First-principles data

[r2SCAN] Ca4MgAg in P4/mmm: average Bader volume of Ca = 21.1 Å3, average Bader volume of Mg = 63.9 Å3, average Bader volume of Ag = 49.4 Å3
[r2SCAN] Li3Tl2 in R-3m: average Bader volume of Li = 4.1 Å3, average Bader volume of Tl = 42.9 Å3
[r2SCAN+rVV10] BaCaMgSe3 in No. 63: average Bader volume of Ba = 28.1 Å3, average Bader volume of Ca = 13.7 Å3, average Bader volume of Mg = 6.3 Å3, average Bader volume of Se = 40.2 Å3
[r2SCAN+U+rVV10] C14H28CoN2O12 in P-1: average Bader volume of N = 12.6 Å3, average Bader volume of H = 3.5 Å3, average Bader volume of Co = 9.2 Å3, average Bader volume of C = 8.8 Å3, average Bader volume of O = 17.7 Å3
[r2SCAN] Co2NiGa8 in No. 65: average Bader volume of Co = 13.3 Å3, average Bader volume of Ni = 12.6 Å3, average Bader volume of Ga = 16.6 Å3
[r2SCAN+rVV10] PdSbTe4 in No. 10: average Bader volume of Pd = 18.7 Å3, average Bader volume of Sb = 24.8 Å3, average Bader volume of Te = 30.7 Å3
[r2SCAN] La2IrPdAs2O2 in No. 115: average Bader volume of La = 19.6 Å3, average Bader volume of Ir = 21.4 Å3, average Bader volume of Pd = 17.9 Å3, average Bader volume of As = 21.3 Å3, average Bader volume of O = 13.6 Å3
[r2SCAN] Y2CoIn8 in No. 123: average Bader volume of Y = 16.9 Å3, average Bader volume of Co = 15.8 Å3, average Bader volume of In = 25.3 Å3
[r2SCAN+rVV10] Sb(TeO3)Cl in No. 62: average Bader volume of Sb = 20.6 Å3, average Bader volume of Te = 17.5 Å3, average Bader volume of Cl = 28.6 Å3, average Bader volume of O = 14.0 Å3
[r2SCAN] AuScS2 in R-3m: average Bader volume of Au = 29.0 Å3, average Bader volume of Sc = 10.1 Å3, average Bader volume of S = 25.9 Å3
[r2SCAN] Sc2RhSn6 in No. 65: average Bader volume of Sc = 13.1 Å3, average Bader volume of Rh = 20.4 Å3, average Bader volume of Sn = 26.6 Å3
[r2SCAN] Ta4FeGe3 in No. 140: average Bader volume of Ta = 15.4 Å3, average Bader volume of Fe = 12.4 Å3, average Bader volume of Ge = 17.2 Å3
[r2SCAN+rVV10] ZnCl6 in No. 2: average Bader volume of Zn = 10.6 Å3, average Bader volume of Cl = 25.7 Å3
[r2SCAN] La2Rh5Zn12 in No. 166: average Bader volume of La = 22.0 Å3, average Bader volume of Rh = 17.3 Å3, average Bader volume of Zn = 14.9 Å3
[r2SCAN] Y3FeSn3 in No. 12: average Bader volume of Y = 18.0 Å3, average Bader volume of Fe = 18.9 Å3, average Bader volume of Sn = 34.5 Å3
[r2SCAN+rVV10] In5Te6 in No. 12: average Bader volume of In = 21.3 Å3, average Bader volume of Te = 38.0 Å3